[HSE06 on r2SCAN geometries] amorphous In-Ga oxide (In:Ga = 3:1), In atom (bonded to 5 O; 3.88 Å from the defect) at interstitial H (charge -1; as a hydroxyl; nearest metals Ga at 2.4 Å, In at 2.4 Å, In at 2.5 Å, In at 2.7 Å and In at 3.5 Å) (remark: such values missed their lab check, which had only other elements; a learned potential made the glass; metals trap two of the electrons, and in HSE06 such forms are almost never as stable as charge +1; includes a lasting rearrangement of the glass): quadrupole coupling C_Q of ¹¹⁵In = 324 MHz
[LAK on r2SCAN geometries] In2O3 in the amorphous phase, In atom (bonded to 5 O at 2.09 to 2.28 Å), defect-free, melt-quenched sample 7 (remark: such values missed their lab check, which had only other elements; a learned potential made the glass): quadrupole coupling C_Q of ¹¹⁵In = 369 MHz
[HSE06 on r2SCAN geometries] amorphous In-Zn oxide (In:Zn = 5:1), In atom (with a share of the trapped electrons; neighbours O at 2.13, 2.27, 2.31, 2.34 and 2.49 Å; nearest metal Zn at 2.78 Å; 1.79 Å from the defect) at an O vacancy with one H 2.3 Å away (charge -1; as H on metal; the missing O was bonded to 1 In and 2 Zn; the metals nearest to the vacant site are Zn at 1.5 Å, Zn at 1.6 Å, In at 1.8 Å, In at 3.0 Å and In at 3.7 Å) (remark: such values missed their lab check, which had only other elements; a learned potential made the glass; it may ionize in a larger cell; metals trap two of the electrons, and in HSE06 such forms are almost never as stable as charge +1): quadrupole coupling C_Q of ¹¹⁵In = -332 MHz, field-gradient asymmetry η = 0.21
[r2SCAN with semicore states] amorphous In-Ga-O with In:Ga = 2:1, In atom (bonded to 5 O at 2.04 to 2.21 Å), defect-free, melt-quenched sample 6 (remark: such values missed their lab check, which had only other elements; a learned potential made the glass): quadrupole coupling C_Q of ¹¹⁵In = 262 MHz
[LAK on r2SCAN geometries] a-In–Ga–Zn–O with cation ratio In:Ga:Zn = 5:1:6, In atom (bonded to 6 O at 2.07 to 2.58 Å), defect-free, melt-quenched sample 6 (remark: such values missed their lab check, which had only other elements; a learned potential made the glass): quadrupole coupling C_Q of ¹¹⁵In = 245 MHz
[LAK on r2SCAN geometries] a-In–Ga–Zn–O with cation ratio In:Ga:Zn = 3:2:1, In atom (bonded to 6 O at 2.04 to 2.54 Å), defect-free, melt-quenched sample 3 (remark: such values missed their lab check, which had only other elements; a learned potential made the glass): quadrupole coupling C_Q of ¹¹⁵In = -173 MHz
[r2SCAN with semicore states] a-In–Ga–Zn–O with cation ratio In:Ga:Zn = 4:1:1, In atom (bonded to 6 O at 2.13 to 2.30 Å), defect-free, melt-quenched sample 7 (remark: such values missed their lab check, which had only other elements; a learned potential made the glass): quadrupole coupling C_Q of ¹¹⁵In = 154 MHz
[LAK on r2SCAN geometries] a-In–Ga–Zn–O with cation ratio In:Ga:Zn = 1:4:1, In atom (bonded to 4 O; 3.52 Å from the defect) at an O vacancy with one H 2.5 Å away (charge +1; as H on metal; the missing O was bonded to 3 Ga; the metals nearest to the vacant site are Ga at 1.8 Å, Ga at 2.2 Å, Ga at 2.3 Å, Zn at 2.8 Å and Ga at 3.1 Å) (remark: such values missed their lab check, which had only other elements; a learned potential made the glass): quadrupole coupling C_Q of ¹¹⁵In = -209 MHz
[HSE06 on r2SCAN geometries] a-In–Ga–Zn–O with cation ratio In:Ga:Zn = 3:1:1, In atom (bonded to 5 O and 1 H; to 6 O without the defect; 1.98 Å from the defect) at an O vacancy holding one H (charge +1; as H on metal; the missing O was bonded to 3 In; nearest metals In at 2.0 Å, In at 2.1 Å, In at 2.3 Å, Zn at 2.8 Å and Ga at 3.3 Å) (remark: such values missed their lab check, which had only other elements; a learned potential made the glass; includes a lasting rearrangement of the glass): quadrupole coupling C_Q of ¹¹⁵In = -199 MHz
[r²SCAN] amorphous In-Ga-O with In:Ga = 1:2, In atom (bonded to 5 O; 2.81 Å from the defect) at interstitial H (charge -1; as a hydroxyl; nearest metals Ga at 2.5 Å, Ga at 2.5 Å, Ga at 2.5 Å, Ga at 2.6 Å and In at 2.8 Å) (remark: such values missed their lab check, which had only other elements; a learned potential made the glass; metals trap two of the electrons, and in HSE06 such forms are almost never as stable as charge +1; includes a lasting rearrangement of the glass; the sign means little, as η is near 1): quadrupole coupling C_Q of ¹¹⁵In = 299 MHz, field-gradient asymmetry η = 0.94
[LAK on r2SCAN geometries] a-In–Ga–Zn–O with cation ratio In:Ga:Zn = 10:1:1, In atom (bonded to 6 O; 3.50 Å from the defect) at interstitial H (charge -1; as a hydroxyl; nearest metals Ga at 2.7 Å, Zn at 2.7 Å, In at 2.8 Å, In at 3.0 Å and In at 3.2 Å) (remark: such values missed their lab check, which had only other elements; a learned potential made the glass; it may ionize in a larger cell; metals trap two of the electrons, and in HSE06 such forms are almost never as stable as charge +1; includes a lasting rearrangement of the glass): quadrupole coupling C_Q of ¹¹⁵In = -209 MHz
[r²SCAN] a-In–Ga–Zn–O with cation ratio In:Ga:Zn = 2:1:3, In atom (bonded to 5 O; 3.77 Å from the defect) at interstitial H (charge +1; as a hydroxyl; nearest metals Zn at 2.4 Å, Zn at 2.4 Å, In at 2.5 Å, In at 2.6 Å and In at 2.7 Å) (remark: such values missed their lab check, which had only other elements; a learned potential made the glass; the sign means little, as η is near 1): quadrupole coupling C_Q of ¹¹⁵In = -219 MHz, field-gradient asymmetry η = 0.90
[r²SCAN] amorphous InGaZnO4 (cooled at 270 K/ps), In atom (with a share of the trapped electrons; neighbours O at 2.16, 2.28, 2.37 and 2.57 Å; nearest metal Zn at 2.99 Å; 2.62 Å from the defect) at interstitial H (charge -1; as a hydroxyl; nearest metals In at 2.4 Å, In at 2.6 Å, Zn at 2.6 Å, Zn at 2.8 Å and Ga at 2.9 Å) (remark: such values missed their lab check, which had only other elements; a learned potential made the glass; it may ionize in a larger cell; metals trap two of the electrons, and in HSE06 such forms are almost never as stable as charge +1; includes a lasting rearrangement of the glass): quadrupole coupling C_Q of ¹¹⁵In = -246 MHz, field-gradient asymmetry η = 0.72
[r2SCAN with semicore states] amorphous In-Zn-O with In:Zn = 2:1, In atom (bonded to 6 O at 2.12 to 2.35 Å), defect-free, melt-quenched sample 5 (remark: such values missed their lab check, which had only other elements; a learned potential made the glass): quadrupole coupling C_Q of ¹¹⁵In = 144 MHz
[LAK on r2SCAN geometries] amorphous In-Ga-Zn oxide (In:Ga:Zn = 1:3:6), In atom (bonded to 5 O at 2.10 to 2.29 Å), defect-free, quenched sample 7 (remark: such values missed their lab check, which had only other elements; a learned potential made the glass): quadrupole coupling C_Q of ¹¹⁵In = 154 MHz
[HSE06 on r2SCAN geometries] a-In–Ga–Zn–O with cation ratio In:Ga:Zn = 1:1:2, In atom (bonded to 5 O; 3.76 Å from the defect) at an O vacancy (charge +2; the missing O was bonded to 1 In, 1 Ga and 1 Zn; nearest metals In at 2.2 Å, Ga at 2.3 Å, Zn at 2.4 Å, Zn at 3.2 Å and Zn at 3.3 Å) (remark: such values missed their lab check, which had only other elements; a learned potential made the glass): quadrupole coupling C_Q of ¹¹⁵In = 204 MHz